quartz-type germanium(IV) oxide, nitrogen on the oxygen site, net spin moment: 1 μB for charge +2, 2 μB for charge +1, metastable defect configuration for charge +1 | DD-r2SCAN (remark: it has rearranged away from the named sites; the same atoms are lower as another defect; such barriers missed their lab check, and real ones can be far lower) | Marcus barrier for electron capture in charge state +2: 0.42 eV | hole capture barrier Eb (classical, CCD, initial charge state q = +1): 0.95 eV | Marcus barrier for hole capture in charge state +1: 0.27 eV
HfZrO4 (space group Pc), Si on Hf's site next to W on Hf's site, polar orthorhombic phase, Hf and Zr in alternate (001) planes, charge +2, atom: O with 1 W at 1.85 Å, 2 Zr at 2.10 to 2.20 Å and 1 O at 2.39 Å, 1.9 Å from the defect | r2SCAN ΔSCF (remark: such values missed their lab check) | O 1s BE shift referenced to the same crystallographic site in the pristine host: 0.57 eV | ΔEB(O 1s) relative to the perfect-crystal O site average: 0.80 eV | initial-state O 1s binding-energy shift with respect to the corresponding site in the pristine crystal: 0.82 eV | final-state relaxation contribution to the O 1s BE shift from the perfect-lattice value at the same site: -0.25 eV
bare RuAl(110), ordered monolayer of the thiol C12H23F3S (R-SH → RS* + ½ H2, R = 12,12,12-trifluorododecyl) | optB88-vdW on rev-vdW-DF2 geometries (remark: not checked against measurements; r2SCAN+rVV10's magnetism here may be an artefact; a small difference, which magnifies errors) | ΔE per added molecule (3.19 → 3.99 molecules/nm², ΔE < 0 favorable): -4.1 eV
S adsorbed on free-standing monolayer 1T-ZrS2 | hybrid DFT (HSE06) (remark: a charge is only barely stable; such values missed their lab check) | (2-/0) thermodynamic transition level above the valence band edge: 1.95 eV | (2-/0) thermodynamic transition level below the conduction band edge: 0.11 eV | (0/-2) charge transition level relative to the vacuum level: -5.16 eV
amorphous ternary oxide containing gallium and zinc in a mole ratio of 5 to 1, O atom (bonded to 2 Ga and 1 Zn; 3.07 Å from the defect) at an O vacancy (charge 0; the missing O was bonded to 3 Ga; nearest metals Ga at 1.5 Å, Ga at 1.8 Å, Ga at 2.4 Å, Zn at 3.2 Å and Ga at 3.5 Å) | LAK on r2SCAN geometries (remark: such values missed their lab check; a learned potential made the glass) | electric quadrupole coupling constant C_Q of the O-17 nucleus: 5.42 MHz
non-crystalline In–Ga–Zn oxide with [In]:[Ga]:[Zn] = 1:3:2, O atom (bonded to 1 Ga and 2 Zn; 3.43 Å from the defect) at interstitial H (charge +1; as a hydroxyl; nearest metals Ga at 2.4 Å, Zn at 2.6 Å, Ga at 2.7 Å, Ga at 2.9 Å and Zn at 3.0 Å) | DFT (r2SCAN) (remark: such values missed their lab check; a learned potential made the glass) | electric quadrupole coupling constant C_Q of the O-17 nucleus: 4.65 MHz | electric field gradient asymmetry parameter: 0.28
amorphous InGaZnO4 with 6.9 OH/nm², band of the bend of OH bonded to In and Zn (the lower in wavenumber of 2 such; one mode per cell) at the reacting site before the step O-H* + O-SiH2(NHtBu)* → (O)2SiH2* + tBuNH2 (earlier: SiH2(NHtBu)2 binds at O-H and loses NHtBu as tBuNH2), simulation cell of 1.2 nm² | DFT-PBEsol (remark: not checked against measurements; one small patch, and a learned potential made the glass; less sure, as it couples to atoms that were held) | IIR per cell (E ⊥ surface): 14 km/mol
GaN(10-10) surface carrying 12.2 adsorbed chlorine atoms per nm², with no adsorbates beforehand, cell area 0.99 nm² | r2SCAN+rVV10 (remark: a rebuilt layer, which a real surface needn't reach; from a provisional projection) | initial-state average ICOHP of the back bonds to N left unbroken, for surface Ga that gains 1 added Cl neighbors: -6.05 eV | average Ga-N back-bond ICOHP after surface modification (unbroken bonds, surface Ga with 1 added Cl): -5.22 eV